rev-vdW-DF2 predicts that the reaction CH3C(CH2)CH3* → CH3C(CH2)CH2* + H* on Ru(10-15) has a d$_{TS}$(C-H), breaking bond of 1.40 Å, an imaginary frequency of the transition state (magnitude, rigid slab) of 660 cm⁻¹, a net charge on the adsorbate at the saddle point (Bader partitioning) of -0.21 e and a ZPE correction to the forward barrier of -0.11 eV. rev-vdW-DF2 predicts that the elementary step CH$_2$CHCCH* + * → CH$_2$CHCC* + H* on Mo(321) has a d$_{TS}$(C-H), breaking bond of 1.43 Å, an imaginary frequency of the transition state (magnitude, rigid slab) of 813 cm⁻¹, a net charge on the adsorbate at the saddle point (Bader partitioning) of -1.77 e and a ZPE correction to the forward barrier of -0.15 eV. rev-vdW-DF2 predicts that the reaction Rh(cod)(Cp)* + O* → Rh(cyclo[CCH2CH2CHCHCH2CH2CH])(Cp)* + OH* on Rh(211) (cod: 1,5-cyclooctadiene) has a d$_{TS}$(C-H), breaking bond of 1.30 Å, a H-O separation at the saddle point for the nascent bond of 1.34 Å, an imaginary frequency of the transition state (magnitude, rigid slab) of 1245 cm⁻¹, a net charge on the adsorbate at the saddle point (Bader partitioning) of -0.83 e and a ZPE correction to the forward barrier of -0.19 eV. rev-vdW-DF2 predicts that the elementary step CHCHCHCHC(CH)O* + * → CHCHCHCHC(C)O* + H* on Ir(211) has a d$_{TS}$(C-H), breaking bond of 1.39 Å, an imaginary frequency of the transition state (magnitude, rigid slab) of 662 cm⁻¹, a net charge on the adsorbate at the saddle point (Bader partitioning) of -0.79 e and a ZPE correction to the forward barrier of -0.16 eV.